DFT results

4H-SiC, vanadium replacing Si, 4H polytype, charge 0, spin 1/2, on the quasi-cubic site of Si, about Cs symmetry, nucleus: Si with 4 C at 1.87 to 1.90 Å, 3.13 Å from the atom with the most spin, mean of 4 alike; DD-PBE0 on HSE06 geometries; Voronoi atomic spin population ρ: 0.008 electrons
monoclinic HfO2, Sn replacing Hf complexed with W replacing Hf, charge -1, spin 1/2, about C1 symmetry, nucleus: W with 7 O at 2.03 to 2.18 Å, part of the defect and with the most spin; HSE (remark: this charge is never the stable one; may be spin-contaminated); Voronoi atomic spin population ρ: 1.460 electrons; s-orbital spin population in the atom's PAW sphere: 0.070 electrons; local p-channel spin population (PAW-sphere projection): 0.005 electrons; integrated d spin density inside the atomic PAW sphere: 1.392 electrons